* F-43m SiGe host with gallium incorporated at 3.12% of the germanium lattice positions (7.3×10²⁰ cm⁻³), non-SOC calculation, ordered alloy host at its undoped r2SCAN lattice constants, periodic neutral impurity array: LAK on r2SCAN geometries (remark: not checked against measurements) doped-to-undoped band velocity ratio at the Fermi surface, corrected for supercell band folding 1, fraction of spectral weight remaining in the unfolded band at the Fermi surface (FS) 93 %, Ga character of the band at the Fermi surface 4.5 %, fraction of the band on the replaced host atom prior to doping, at the Fermi surface 1.8 %
* the gas-phase dissociative electron attachment e⁻ + TiCl2(OEt) → TiCl(OEt) + Cl⁻: CCSD(T)//ωB97X-D3(BJ) (remark: not checked against measurements) 0 K thermochemical limit for the reaction 1.30 eV
* otherwise H-covered Si(110), band of the Si-H stretch of SiH bonded to three Si (2 modes per cell) at the reacting site before the step Cl* + H* → HCl(g) (at two bonded surface atoms (Si-Cl and Ge-H)), 1.3 nm² cell: rev-vdW-DF2 intensity-weighted average harmonic wavenumber 2103 cm^-1
* bare Cu(111) as against amorphous HfO2 with 6.7 × 10¹⁴ OH/cm², initial uptake of methoxo(methyl)bis(methylcyclopentadienyl)hafnium after the inhibitor 3-hexyne (100 Pa; a full layer wherever it stays), precursor gas at 10 Pa: transition-state theory on rev-vdW-DF2//r2SCAN+rVV10 (no better than guessing on published processes) (remark: this method missed its lab check on sticking probabilities; first steps on ideal surfaces, not a film's selectivity; one patch of a glass that a learned potential made; this approach missed its lab check on selectivity; uptake on Cu(111) is rough; uptake on HfO2 may be too low) lg of the substrate-to-substrate uptake rate ratio, Cu(111) divided by HfO2, T = 250 °C -24.2
* amorphous ternary oxide containing indium and zinc in a mole ratio of 2 to 1, In atom (with a share of the trapped electrons; neighbours O at 2.14, 2.14, 2.16 and 2.16 Å; nearest metal In at 2.80 Å; 3.5 Å from the defect) at interstitial H (charge -1; as a hydroxyl; nearest metals In at 2.5 Å, In at 2.8 Å, In at 2.8 Å, In at 3.1 Å and In at 3.4 Å): r²SCAN (remark: a learned potential made the glass; metals trap two of the electrons, and in HSE06 such forms are almost never as stable as charge +1; includes a lasting rearrangement of the glass) sphere-projected s population difference for the same atom (defective minus defect-free) 0.07
* reaction PhEt* → cyclo[C(CHCH3)CHCHCHCHCH]* + H* on Ru(0001), PhEt: ethylbenzene: RPBE//rev-vdW-DF2 (remark: not checked against measurements) reaction energy at infinite separation of the adsorbed species -0.30 eV
* aqueous cleavage of the Ge-S bond of Ge(OH)3-SGeH3 (a cluster model of sulfur-passivated germanium) by HF2⁻, 3 added explicit waters, c(etchant) = 1 mol/L, along the associative path: ωB97M-V/SMD//B3LYP-D4 (remark: this method missed its lab check) relative Gibbs energy of the pre-reactive complex (25 °C, separated reactants as zero) 5.3 kJ mol⁻¹, free energy of the Ge–F bond-forming transition state TS1 relative to the isolated reactants at 25 °C 37.4 kJ mol⁻¹, Gibbs energy of the addition intermediate at 25 °C measured from the isolated reactants 17.6 kJ mol⁻¹, ΔG‡(TS2) with respect to the separated reactants for Ge–S bond scission at 25 °C 62.4 kJ mol⁻¹, Gibbs free energy change from the separated reactants to the product complex at 25 °C 5.9 kJ mol⁻¹
* gas-phase DEA reaction CHFClBr + e⁻ → CHFBr + Cl⁻: PBE0-D3(BJ)//ωB97X-D3(BJ) (remark: not checked against measurements) 0 K thermochemical limit for the reaction -0.14 eV
* single Li atom adsorbed on a suspended 2H-WSe2 monolayer: HSE06 (remark: depends on the cell's size; not checked against measurements) binding energy of the free neutral atom to the sheet (positive if bound) 1.05 eV
* gaseous Pd(allyl), name: (allyl)palladium: binary-encounter-Bethe (BEB) theory on Hartree-Fock orbitals with an ωB97M-V threshold (remark: not checked against measurements; Hartree-Fock's electronic state may differ from DFT's) total electron ionization cross section at 8 eV 0.235 Å², total electron ionization cross section at 10 eV 0.695 Å², total electron ionization cross section at 12 eV 1.51 Å², total electron ionization cross section at 15 eV 3.13 Å², total electron ionization cross section at 20 eV 5.97 Å², total electron ionization cross section at 30 eV 9.96 Å²
* gas-phase dissociative electron attachment e⁻ + GaMe(NCO) → GaMe + NCO⁻: B2GP-PLYP-D3(BJ)//ωB97X-D3(BJ) (remark: not checked against measurements) 0 K thermochemical limit for the reaction -0.56 eV
* H-phase AlTi2C, r2SCAN-optimized geometry: r2SCAN + Boltzmann transport with a constant mean free path (remark: this method missed its lab check; the bands' parts of the mean Hall coefficient nearly cancel, so unequal scattering could change even its sign; so anisotropic that a polycrystal's value can lie far from the mean) single-band carrier concentration at 295 K from the absolute value of the mean R_H 5.53 ×10²² cm⁻³, Hall mobility per nanometre of carrier mean free path (T = 295 K) 0.682 cm² V⁻¹ s⁻¹